W₂GaCuO₈ in P2
functional: PBEsol
lattice constant a: 4.598 Å
lattice constant b: 5.634 Å
lattice constant c: 4.923 Å

Al₄Mg in R3̄m
functional: PBE
lattice constant a: 2.921 Å
lattice constant c: 35.75 Å
density: 2.494 g/cm³
mean distance to the nearest neighbour: 2.870 Å
shortest distance between two atoms: 2.858 Å

GaIn₃O₆ in R3
functional: PBEsol
lattice constant a: 5.392 Å
lattice constant c: 14.23 Å
density: 7.092 g/cm³
mean distance to the nearest neighbour: 2.050 Å
mean distance from In to its 6 nearest neighbours: 2.193 Å

NiCoSi₄ in C2/m
functional: PBE
lattice constant a: 6.594 Å
lattice constant b: 3.795 Å
lattice constant c: 6.605 Å
density: 4.901 g/cm³
mean distance to the nearest neighbour: 2.311 Å
mean distance from Ni to its 8 nearest neighbours: 2.349 Å